Simulation summary

At the DFT-r2SCAN level, tetragonal Rh₂₀As₃P₈ in P4/mmm shows an atomic volume of 14.9 Å³/atom.
At the r2SCAN, with faces that a learned potential relaxed and DFT didn't level, PbBiAl2O5F in P4/m shows a nanoparticle formation energy ΔEf at a size of 5 nm, using slab models relaxed only with a machine-learned interatomic potential of -2.340 eV atom⁻¹.
According to DFT-HSE06, BiNbO5 in P21/c has a computed Eg (direct) of 0.73 eV.
At the DFT-HSE06 level, orthorhombic Zn₃WN₄ in Pmn2₁ shows a computed Eg (direct) of 4.04 eV, a theoretical density of 7.36 g cm⁻³ and an energy relative to competing phases of -126 meV/atom.
Measurements on NiGa (B2, Pm-3m) find a formation enthalpy of -91 kJ/mol. At the DFT-r2SCAN level, orthorhombic NiGa in Cmcm shows a heat of formation of -0.24 eV atom⁻¹.
At the DFT-HSE06 level, orthorhombic ZnAlBO₄ in Pnma shows a magnetic moment of 0.00 μB/atom.
At the DFT-HSE06 level, trigonal NiSiTeO₆ in P312 shows a computed band gap of 4.79 eV.
At the r2SCAN+rVV10 level, tetragonal ThZnAsN in P4/nmm shows a bulk modulus B0 of 87 GPa.
At the DFT-r2SCAN level, monoclinic ZrWTeO₈ in P2 shows a theoretical density of 6.37 g cm⁻³, an energy relative to competing phases of 131 meV/atom and a cohesive energy (E_coh) of 5.60 eV atom⁻¹.
According to DFT-r2SCAN, orthorhombic CoOs₂Au₂Al₄ (010) in Cmcm (without spin polarization) has a WF of 5.20 eV.
According to r2SCAN+rVV10, trigonal HfSb₆SiTe₁₂ in P3m1 has a bulk modulus B0 of 30 GPa.
According to the study of a defect (r2SCAN, against HSE06's band edges, with one trapped carrier's self-interaction removed), an As-for-Se substitution in cubic HfOSe in P2₁3 has a ΔEf of the defect at midgap under optimal growth conditions for its formation of 0.79 eV.
According to DFT-r2SCAN, tetragonal Ta₂₈Sb₅Se₄ in P4̄2m has an atomic volume of 20.6 Å³/atom.
At the DFT-r2SCAN level, cubic OsSeS (111) in P2₁3 shows a surface energy σ of 1.58 J m⁻².
At the DFT-r2SCAN level, Ir6Pt2B8Br3 in P-1 shows a bulk modulus B0 of 45 GPa.
According to r2SCAN+rVV10, orthorhombic RbTaMoSe₂S₂ in Pmm2 has an atomic volume of 23.9 Å³/atom.
According to r2SCAN+U, at the ground state's structure, LaYO3 in R3c has a Ce(III) 5d level depth below EC (est.) of 0.46 eV.
According to r2SCAN+rVV10, rhombohedral MgZrSb₂ in R3̄m has a theoretical density of 5.84 g cm⁻³, an energy relative to competing phases of 111 meV/atom, a cohesive energy (E_coh) of 3.87 eV atom⁻¹ and a DOS(EF) of 0.27 per eV per atom.
At the derived from a search for surface states (r2SCAN+rVV10) level, monoclinic Ag₂BeSiSe₂S₂ in Pc shows a semilocal Eg(surface)/Eg(bulk) of 97 %.
According to r2SCAN+rVV10, orthorhombic PbUO₄ (100) in Pbcm (atoms: as cut) has a semilocal IP of 3.39 eV and an electron affinity at the semilocal level of 1.72 eV.
At the DFT-r2SCAN level, monoclinic Ag₂HgGeSeS₃ in Cm shows a theoretical density of 5.77 g cm⁻³, an energy relative to competing phases of 12 meV/atom and a cohesive energy (E_coh) of 2.95 eV atom⁻¹.
According to DFT-HSE06, trigonal HfSn₂S₆ in P3̄1m has a heat of formation of -0.81 eV atom⁻¹.
At the DFT-r2SCAN level, triclinic KTl₃Cr₂V₂Cl₁₀F₂ in P1 shows a computed band gap of 1.49 eV.
At the r2SCAN+rVV10 level, tetragonal CdSb₂ (110) in I4₁22 shows a surface energy σ of 0.47 J m⁻².